Computed values

Compound  Symmetry  Case  experiment  Theory  Remark  Result
Nb3Rh  Pm-3n  -  band gap 0 eV (A15, a metal, no gap)  HSE12  -  calculated bandgap energy 0.00 eV
AuNCO  Cmcm  -  -  r2SCAN+D4  -  CBM effective mass 0.79 m₀
Mg2Zn2HfSnO8  C2/m  -  -  r2SCAN meta-GGA  -  CBM effective mass 0.32 m₀
LaAuS2  P21/m  ε = +3.6% along [100], all other strain components zero  -  GGA-PBEsol  -  elastic strain energy 7.208 meV atom⁻¹; tension-positive uniaxial stress 2.076 GPa
BeZnS2  P-4m2  -  -  PET-MAD-S 1.6 (machine-learned potential)  -  average volume per atom 16.9 Å³/atom
ordered Mg0.4Zn0.6O  I4/mmm  biaxially strained by +1% in the (001) plane  -  HSE06+BSE  -  BSE refractive index at 589 nm 2.032
Ga2GeSe  I-42d  at 6 GPa  -  r2SCAN meta-GGA  without LO-TO splitting  top zone-centre optical mode 323 cm^-1
HfTeH2  R3m  -  -  DFT-LDA  -  average volume per atom 13.0 Å³/atom
Lu2Ni2GeSi  P-6m2  on the lattice of La2Ni2GeSi  -  HSE06 hybrid DFT  -  density of states N(E) averaged over approximately EF ± 0.2 eV 0.568 states/eV per atom
AgCuIn2  I4/mmm  -  -  HISS  -  calculated bandgap energy 0.00 eV
Hf2PtSe4Te2  P3m1  -  -  rev-vdW-DF2  -  density of states N(E) averaged over approximately EF ± 0.2 eV 0.153 states/eV per atom
Be3ZnO4  I-42m  -  -  B3PW91  -  calculated bandgap energy 6.60 eV
MgPb2Sn2S5  R3m  -  -  GGA-PBEsol  -  lowest q = 0 optical phonon frequency ν_opt (minus sign if imaginary) 36.57 cm^-1
CGe3  P-4m2  -  -  HSE06 hybrid DFT  doubtful: it includes the strain energy of another functional's geometry  enthalpy of formation 0.57 eV per atom
Ta4Nb3V  P4/mmm  -  -  DFT-LDA  doubtful: it includes the strain energy of another functional's geometry  enthalpy of formation 0.04 eV per atom
InGaSSe  Pm  -  -  r2SCAN+rVV10  -  CBM effective mass 0.17 m₀
Mo3GaC2  P63/mmc  in the unit cell of V3GaC2  -  vdW-DF-cx  -  density of states N(E) averaged over approximately EF ± 0.4 eV 0.626 states/eV per atom
Ga3Al2P3As2  R3m  -  -  r2SCAN meta-GGA  -  a-axis lattice constant 3.922 Å; cell length c 48.02 Å; density 3.940 g cm⁻³; average nearest-neighbor distance ⟨dNN⟩ 2.383 Å
TaNbMoRh  P4mm  -  -  GGA-PBEsol  -  bulk resistivity × MFP, directional mean 9.256 10⁻¹⁶ Ω m²; product of resistivity and electron mean free path in the ab plane 8.999 10⁻¹⁶ Ω m²; c-axis resistivity–mean free path product 9.818 10⁻¹⁶ Ω m²; isotropic Poisson ratio (VRH) 0.347; longitudinal wave velocity of the polycrystalline aggregate 5.351 km/s; S-wave velocity of the polycrystalline material 2.588 km/s
Bi2Sb4O8S  P-1  -  -  DFT-LDA  doubtful: the cell and its end members may not have kept one structure  alloy formation enthalpy from the R-3 parent compounds Bi6O8S and Sb6O8S 1.374 meV atom⁻¹
Ru2Pt3  R-3m  -  -  optB86b-vdW  -  density of states N(E) averaged over approximately EF ± 0.2 eV 1.051 states/eV per atom
InAl7As5Sb3  R3m  -  -  HSE06 hybrid DFT  -  calculated minimum direct band gap 1.232 eV
AuIrS2  R-3m  -  -  GGA-PBEsol  -  lowest q = 0 optical phonon frequency ν_opt (minus sign if imaginary) 79.09 cm^-1; ⟨ε∞⟩ 12.51; orientation-averaged linear thermal expansion coefficient αL(300 K) 3.182 ppm/K; α⊥c(300 K) 0.656 ppm/K; linear expansion coefficient α∥c at room temperature 8.233 ppm/K; heat-capacity-weighted average of the mode Grüneisen parameters at room temperature 0.634
KLiZnO2  P3m1  -  -  PBEsol+D3  -  CBM effective mass 0.32 m₀